Simulation summary

## Mg2S3Zn (space group Cc)
HSE06 results
calculated direct band gap: 4.16 eV

## cubic K3Sb
HSE06 results
calculated direct band gap: 1.47 eV
measured: band gap = 1.4 eV (cubic, p-type)

## Bi2Ca5S6Se2 (space group P-3m1)
HSE06 results
calculated direct band gap: 1.75 eV

## MgO4Te (space group P2/c)
HSE06 results
calculated direct band gap: 3.73 eV
calculated band-gap energy (incl. SOC): 3.62 eV

## BaFSe (space group Cmce)
HSE06 results
calculated direct band gap: 2.63 eV

## CaH2S2 (space group Pnnm)
HSE06 results
calculated direct band gap: 4.47 eV

## Ba2B2O5 (space group P21/c)
HSE06 results
calculated direct band gap: 5.79 eV

## CsN2Nb (space group Fd-3m)
HSE06 results
calculated direct band gap: 2.58 eV